Computed values

At the LAK on r2SCAN geometries level, an In atom (neighbours O at 2.13, 2.15, 2.17, 2.19 and 2.46 Å; H at 1.84 Å; nearest metal In at 2.98 Å; 1.84 Å from the defect) at an O vacancy holding one H (charge +1; as H on metal; the missing O was bonded to 3 In and 2 Zn; nearest metals Zn at 1.9 Å, In at 2.1 Å, In at 2.5 Å, In at 2.7 Å and Zn at 2.7 Å) in amorphous In-Zn oxide (In:Zn = 1:2) (remark: such values missed their lab check, which had only other elements; a learned potential made the glass) shows a quadrupole coupling C_Q of ¹¹⁵In of 200 MHz and a field-gradient asymmetry η of 0.32.
According to LAK on r2SCAN geometries, an In atom (bonded to 5 O; 4.00 Å from the defect) at an O vacancy (charge 0; the missing O was bonded to 3 In and 1 Zn; nearest metals Zn at 1.8 Å, In at 1.8 Å, In at 2.5 Å, In at 2.7 Å and Zn at 3.8 Å) in amorphous In-Zn mixed oxide with a molar In-to-Zn ratio of 2:1 (remark: such values missed their lab check, which had only other elements; a learned potential made the glass) has a quadrupole coupling C_Q of ¹¹⁵In of 374 MHz.
According to r²SCAN, an In atom (bonded to 6 O; 2.68 Å from the defect) at interstitial H (charge -1; as a hydroxyl; nearest metals Ga at 2.5 Å, Ga at 2.5 Å, In at 2.6 Å, In at 2.7 Å and In at 2.8 Å) in amorphous In-Ga-Zn-O (In:Ga:Zn = 4:1:1) (remark: such values missed their lab check, which had only other elements; a learned potential made the glass; the structure isn't a minimum in HSE06; metals trap two of the electrons, and in HSE06 such forms are almost never as stable as charge +1) has a quadrupole coupling C_Q of ¹¹⁵In of -245 MHz and a field-gradient asymmetry η of 0.42.
According to r²SCAN, an In atom (bonded to 6 O; 3.94 Å from the defect) at an O vacancy (charge +2; the missing O was bonded to 1 In and 2 Ga; nearest metals In at 2.2 Å, Ga at 2.4 Å, Ga at 3.2 Å, In at 3.7 Å and Ga at 3.8 Å) in amorphous In-Ga-Zn oxide (In:Ga:Zn = 3:2:1) (remark: such values missed their lab check, which had only other elements; a learned potential made the glass) has a quadrupole coupling C_Q of ¹¹⁵In of -149 MHz and a field-gradient asymmetry η of 0.80.
According to LAK on r2SCAN geometries, an In atom (bonded to 5 O; 2.29 Å from the defect) at an O vacancy (charge +2; the missing O was bonded to 3 In and 1 Zn; nearest metals In at 2.3 Å, In at 2.3 Å, In at 2.4 Å, Zn at 2.8 Å and Zn at 3.3 Å) in amorphous In-Ga-Zn-O (In:Ga:Zn = 2:1:3) (remark: such values missed their lab check, which had only other elements; a learned potential made the glass) has a quadrupole coupling C_Q of ¹¹⁵In of 274 MHz.
At the LAK on r2SCAN geometries level, an In atom (bonded to 5 O; to 6 O without the defect; 3.40 Å from the defect) at interstitial H (charge -1; as a hydroxyl; nearest metals Zn at 2.6 Å, In at 2.7 Å, Ga at 2.8 Å, In at 2.9 Å and In at 2.9 Å) in amorphous In-Ga-Zn oxide (In:Ga:Zn = 5:1:6) (remark: such values missed their lab check, which had only other elements; a learned potential made the glass; it may ionize in a larger cell; metals trap two of the electrons, and in HSE06 such forms are almost never as stable as charge +1) shows a quadrupole coupling C_Q of ¹¹⁵In of 231 MHz.
According to r²SCAN, an In atom (with a share of the trapped electrons; neighbours O at 2.16, 2.18, 2.31 and 2.57 Å; nearest metal Zn at 2.68 Å; 2.62 Å from the defect) at an O vacancy holding one H (charge -1; as H on metal; the missing O was bonded to 2 In and 2 Zn; nearest metals Zn at 1.8 Å, Zn at 1.9 Å, In at 2.1 Å, In at 2.6 Å and Zn at 3.7 Å) in amorphous In-Ga-Zn-O (In:Ga:Zn = 3:1:1) (remark: such values missed their lab check, which had only other elements; a learned potential made the glass; it may ionize in a larger cell; metals trap two of the electrons, and in HSE06 such forms are almost never as stable as charge +1) has a quadrupole coupling C_Q of ¹¹⁵In of -275 MHz and a field-gradient asymmetry η of 0.69.
According to HSE06 on r2SCAN geometries, an In atom (bonded to 5 O and 1 H; to 6 O without the defect; 2.03 Å from the defect) at interstitial H (charge -1; as H on metal; nearest metals In at 1.9 Å, In at 2.0 Å, Zn at 2.7 Å, In at 2.9 Å and In at 3.5 Å) in amorphous In-Zn mixed oxide with a molar In-to-Zn ratio of 5:1 (remark: such values missed their lab check, which had only other elements; a learned potential made the glass; usually not the lowest form at this charge; includes a lasting rearrangement of the glass) has a quadrupole coupling C_Q of ¹¹⁵In of -106 MHz.
At the LAK on r2SCAN geometries level, an In atom (neighbours O at 2.07, 2.11, 2.12 and 2.14 Å; H at 1.88 Å; nearest metal Ga at 3.04 Å; 1.88 Å from the defect) at an O vacancy holding one H (charge +1; as H on metal; the missing O was bonded to 4 In; nearest metals In at 2.0 Å, In at 2.2 Å, In at 2.4 Å, In at 2.6 Å and In at 3.3 Å) in amorphous In-Ga oxide (In:Ga = 3:1) (remark: such values missed their lab check, which had only other elements; a learned potential made the glass; the sign means little, as η is near 1) shows a quadrupole coupling C_Q of ¹¹⁵In of -236 MHz and a field-gradient asymmetry η of 0.92.
According to r²SCAN, an In atom (bonded to 6 O at 2.08 to 2.48 Å) in amorphous In2O3 (a-In2O3) (quenched, defect-free, sample ID 5) (remark: such values missed their lab check, which had only other elements; a learned potential made the glass) has a quadrupole coupling C_Q of ¹¹⁵In of 218 MHz and a field-gradient asymmetry η of 0.77.
According to HSE06 on r2SCAN geometries, an In atom (bonded to 5 O at 2.14 to 2.24 Å) in amorphous In-Zn mixed oxide with a molar In-to-Zn ratio of 1:1 (quenched, defect-free, sample ID 7) (remark: such values missed their lab check, which had only other elements; a learned potential made the glass) has a quadrupole coupling C_Q of ¹¹⁵In of 245 MHz.
At the HSE06 on r2SCAN geometries level, an In atom (bonded to 7 O; to 6 O without the defect; 2.71 Å from the defect) at an O vacancy holding two H (charge +2; as one H on metal and a hydroxyl; the missing O was bonded to 2 In and 2 Ga; nearest metals Ga at 1.9 Å, In at 2.2 Å, In at 2.3 Å, Ga at 3.3 Å and Ga at 3.5 Å) in amorphous In-Ga mixed oxide with a molar In-to-Ga ratio of 2:1 (remark: such values missed their lab check, which had only other elements; a learned potential made the glass) shows a quadrupole coupling C_Q of ¹¹⁵In of 168 MHz.
At the HSE06 on r2SCAN geometries level, an In atom (bonded to 6 O at 2.07 to 2.48 Å) in amorphous In-Ga-Zn-O (In:Ga:Zn = 10:1:1) (quenched, defect-free, sample ID 7) (remark: such values missed their lab check, which had only other elements; a learned potential made the glass) shows a quadrupole coupling C_Q of ¹¹⁵In of -330 MHz.
According to LAK on r2SCAN geometries, an In atom (bonded to 5 O; 3.45 Å from the defect) at an O vacancy (charge +2; the missing O was bonded to 1 In and 2 Ga; nearest metals In at 2.4 Å, Ga at 2.4 Å, Zn at 2.7 Å, Zn at 2.8 Å and Zn at 3.0 Å) in amorphous In-Ga-Zn-O (In:Ga:Zn = 1:2:1) (remark: such values missed their lab check, which had only other elements; a learned potential made the glass) has a quadrupole coupling C_Q of ¹¹⁵In of -240 MHz.
According to HSE06 on r2SCAN geometries, an In atom (neighbours O at 2.02, 2.04, 2.07, 2.18 and 2.40 Å; nearest metal Ga at 2.90 Å; 2.54 Å from the defect) at an O vacancy (charge +2; the missing O was bonded to 1 In and 2 Ga; nearest metals Ga at 2.4 Å, In at 2.5 Å, Ga at 3.4 Å, In at 3.4 Å and Ga at 3.4 Å) in amorphous In-Ga-Zn-O (In:Ga:Zn = 2:3:1) (remark: such values missed their lab check, which had only other elements; a learned potential made the glass; includes a lasting rearrangement of the glass) has a quadrupole coupling C_Q of ¹¹⁵In of 326 MHz and a field-gradient asymmetry η of 0.51.
At the r²SCAN level, an In atom (bonded to 6 O at 2.07 to 2.33 Å) in amorphous In-Zn mixed oxide with a molar In-to-Zn ratio of 1:3 (quenched, defect-free, sample ID 5) (remark: such values missed their lab check, which had only other elements; a learned potential made the glass) shows a quadrupole coupling C_Q of ¹¹⁵In of -164 MHz and a field-gradient asymmetry η of 0.51.
At the LAK on r2SCAN geometries level, an In atom (with a share of the trapped electrons; neighbours O at 2.16, 2.23, 2.27, 2.28 and 2.36 Å; nearest metal In at 3.05 Å; 1.74 Å from the defect) at an O vacancy with one H 2.0 Å away (charge -1; as H on metal; the missing O was bonded to 3 In; the metals nearest to the vacant site are In at 1.7 Å, In at 1.7 Å, In at 2.2 Å, Ga at 3.6 Å and Ga at 3.6 Å) in amorphous In-Ga-Zn-O (In:Ga:Zn = 3:1:2) (remark: such values missed their lab check, which had only other elements; a learned potential made the glass; metals trap two of the electrons, and in HSE06 such forms are almost never as stable as charge +1) shows a quadrupole coupling C_Q of ¹¹⁵In of -161 MHz and a field-gradient asymmetry η of 0.59.